DFT results

r²SCAN predicts that Ag1 Zn3 Zr12 in P4/mmm has an electronic DOS at the Fermi energy of 0.83 per eV per atom. r²SCAN+rVV10 gives Np1 Pu1 Te6 in Amm2 a ΔH_f of -0.96 eV/atom. r²SCAN gives ordered CaPd2Sn0.5Si1.5 in P-4m2 a Pd 4d orbital occupancy per atom of 9.3, a Pd 4d-band center vs. E_F (occupied states) of -3.89 eV, a Sn 5s orbital occupancy per atom of 1.4, a Sn 5s-band center vs. E_F (occupied states) of -7.88 eV, a Sn 5p orbital occupancy per atom of 2.9 and a Sn 5p-band center vs. E_F (occupied states) of -3.52 eV. r²SCAN gives Ge2 Mn6 Sn4 Y1 in P6/mmm a mean Bader atomic volume of yttrium of 15.4 Å^3, a mean Bader atomic volume of manganese of 13.7 Å^3, a mean Bader atomic volume of tin of 23.4 Å^3 and a mean Bader atomic volume of germanium of 20.8 Å^3.